crystal; space group; case; theory; result; experiment
tetragonal RbGaGe4Se10; No. 82; -; r2SCAN+rVV10; volume 35.6 Å³/atom; -
chalcopyrite-type CuPN2; -; -; r²SCAN; calculated band gap 2.12 eV; -
tetragonal Rh7PdZn6Te; No. 99; -; HSE06; calculated band gap 0.00 eV; -
rhombohedral indium(II) selenide (InSe); No. 166; -; rev-vdW-DF2; "density 4.95 g/cm³; energy above competing phases 27 meV/atom"; InSe (phase not stated): density = 5.55 g/cm³
tetragonal Ca15CuO16; No. 119; -; the learned potential PET-OMATPES (at r2SCAN0's structures); "formation energy by a learned potential -2.651 eV per atom; height above the mixture of other formulas by a learned potential 470 meV per atom; pressure by a learned potential at DFT's cell 2.2 GPa"; -
monoclinic Pt3Ag2Au4 (201); No. 8; -; r2SCAN+rVV10; surface energy 1.62 J/m2; -
cubic La3Bi2Ga3O12; No. 230; -; r²SCAN; bulk modulus 135 GPa; -
maslovite (BiPtTe); -; (100) facet; the study of adsorption in BEEF-vdW (on RPBE's structures); "spread of the adsorption energy of C over BEEF-vdW's ensemble 0.21 eV; spread of the adsorption energy of CH3 over BEEF-vdW's ensemble 0.16 eV; spread of the adsorption energy of C less that of CH3 over BEEF-vdW's ensemble 0.23 eV"; -